Simulation summary

| crystal | case | method | remark | result |
|---|---|---|---|---|
| substrate-free Hf0.5Zr0.5O2 film with a thickness of 6 cation layers, cut parallel to the (100) plane of the polar Pca21 crystal | bare slab strained biaxially to -3%, with c as the polar axis and Hf planes alternating with Zr planes | r2SCAN+rVV10 | not checked against measurements; the k-mesh can miss a band edge | ionisation potential at the positive polar surface 7.68 eV; ionisation potential at the negatively polarised face 7.86 eV; EA of the positively polarized surface 3.61 eV; electron affinity (negative polarization face) 3.79 eV; theoretical band-gap energy (counting any surface states) 4.07 eV |
| substrate-free HfO2 film with a thickness of 8 cation layers, cut parallel to the (011) plane of the polar Pca21 crystal | polar axis ∥ c, 1 O_ads (peroxide)/37 Å² on each face | one-shot HSE06 on r2SCAN+rVV10 orbitals and geometries | this method missed its lab check; it may have no barrier to the lower form; only metastable; the k-mesh can miss a band edge | ionization energy (IE) from the bulk VBM at the face with positive polarization charge 6.74 eV; depth of the bulk valence band maximum below the vacuum level of the negative polar face 7.93 eV |